At the G0W0 from r2SCAN (with r2SCAN's spin-orbit coupling added) level, InSc₂Au₂AgO₆ (space group C2/m) shows a computed smallest direct gap from G0W0 with spin-orbit coupling of 2.01 eV and a computed energy difference between the lowest direct and fundamental quasiparticle gaps (G₀W₀ including spin–orbit coupling) of 0.03 eV.

According to r²SCAN, GaTlO₃ (space group Pnma) has a hydrogenic acceptor binding energy of 66.3 meV, an effective Bohr radius of a hydrogenic acceptor of 3.9 Å, a hydrogenic donor binding energy of 2.9 meV, a hydrogenic donor radius of 88.2 Å and a total (electronic + ionic) dielectric constant ε_0 for screening of a point charge of 28.3.

At the r2SCAN (on a learned potential's structures, which DFT didn't relax again where its forces were small, with any size correction from that potential's own relaxations) level, ScAlO3 perovskite (space group Pnma) (remark: here with no correction for the supercell's size) shows an interstitial Cu migration barrier along the lowest-energy path of 0.46 eV.

At the HSE06 level, Ga₂BaSe₃S (space group Ama2) shows a computed lowest direct bandgap of 3.06 eV.

At the r²SCAN level, Co₃YGeB(10-11) surface (space group P6/mmm) shows a surface formation energy of 1.95 J/m^2.

At the r²SCAN level, B1 HfN shows a K_0 of 284 GPa. When it is measured, the bulk modulus is 260 GPa.

At the r²SCAN level, Sc₂MgSi₂O₈ (space group P2₁/c) shows a magnetization M of 0.00 μB/atom.

According to r2SCANh, Cu₂₃BiAgAs₇S₃₂ (space group P-42m) has an atomic volume of 18.5 Å^3/atom.

According to HSE06, MgCdS2 (space group Pna21) has a magnetization M of 0.00 μB/atom.

At the r2SCAN+rVV10 level, BeZnHg₃Se₅ (space group P1) shows a K_0 of 60 GPa.

According to r2SCAN+D4, HAsO₃ (space group C2/c) has a formation energy of -1.18 eV/atom.

According to r2SCAN+D4, WTe2 (space group R3m) has a mass density of 9.30 g/cm3 and a ΔE vs. competing phases of 35 meV atom⁻¹. As measured, WTe2 (Pmn21) has a density of 9.4 g/cm³.

According to r²SCAN, ZnPt₈ (space group P-3m1) has a magnetization M of 0.00 μB/atom.

According to r²SCAN, Ta3W5Mo4 (space group C2/m) has a mass density of 15.73 g/cm3, a ΔE vs. competing phases of 10 meV atom⁻¹, a cohesive energy per atom of 7.31 eV/atom and a density of states at the Fermi level of 0.35 per eV per atom.

At the r²SCAN level, TlTi2OTe2 (space group P4/mmm) shows an average surface energy of the equilibrium crystal shape of 0.35 J/m^2, a surface area fraction of the dominant form on the equilibrium crystal shape of 59 %, a flatness of the equilibrium crystal shape of 3.56, a Wulff shape elongation of 1, a degree of sphericity of the equilibrium crystal habit of 0.72 and a ΔE_f (5 nm particle) of -1.314 eV/atom.

At the r²SCAN level, WV₃C₃ (space group I-43m) (remark: with spin-orbit coupling) shows a ΔE vs. competing phases of 42 meV atom⁻¹.

At the r²SCAN level, ZnAu₂Ba₂ (space group Immm) shows a formation energy of -0.61 eV/atom.

At the r²SCAN level, Cr₁₆Bi₂PbAg₄CaO₅₆ (space group I4) shows a computed band gap of 0.74 eV.

According to PBEsol, hexagonal Pt₃U has a G of 56 GPa and a modulus of elasticity of 154 GPa.

At the r²SCAN level, Al₄Hf₁₂C₇ (space group P-3m1) shows a K_0 of 163 GPa.

According to r²SCAN, Os₄Mn₃Si (space group Im-3m) has a largest atom-resolved magnetic moment of 3.20 Bohr magnetons, a saturation magnetization of 1.00 T, an unsigned degree of spin polarisation at E_F of 88 % and an energy gain of the FM state over the most stable alternative spin configuration of 50 meV per magnetic atom.

According to HSE06, Ba₅As₃O₁₂F (space group P6₃/m) has a computed lowest direct bandgap of 6.21 eV.

According to r2SCAN+rVV10, Ba₃O₁₄ (space group Amm2) has a magnetization M of 0.47 μB/atom.

At the r2SCAN+rVV10 level, the (100) surface of Li2Ca5(CO3)6·2H2O (space group P21/c) shows an E_vac − E_VBM (semilocal DFT) of 3.77 eV and an electron affinity at the semilocal level of -1.92 eV.

At the r²SCAN level, Al₃FeAc₄O₁₂ (space group Im-3m) shows an atomic volume of 11.8 Å^3/atom.

At the PBEsol level, Cd₃Hg₂Au₂Rh₂ (space group Cmmm) shows an atomic volume of 17.8 Å^3/atom.

At the r2SCAN+rVV10 level, ZnIn2SnN4 (space group Pmn21) shows a mass density of 6.78 g/cm3, a ΔE vs. competing phases of 6 meV atom⁻¹ and a cohesive energy per atom of 3.85 eV/atom.

At the r²SCAN level, In₄Pt₂Zr₅ (space group Cmmm) shows a K_0 of 107 GPa.

According to r2SCAN+rVV10, Sr₃P₂H₄ (space group Pna2₁) has an atomic volume of 19.4 Å^3/atom.

At the r²SCAN level, Os₅Ti₄Ge(130) surface (space group P4/m) shows a surface formation energy of 2.95 J/m^2.

According to r²SCAN, TiTa2Nb2Ni14Te (space group I4mm) has a G of 72 GPa and a modulus of elasticity of 192 GPa.

At the r²SCAN level, Ta₂Hf₂In₂N₃ (space group P-3m1) shows a K_0 of 178 GPa.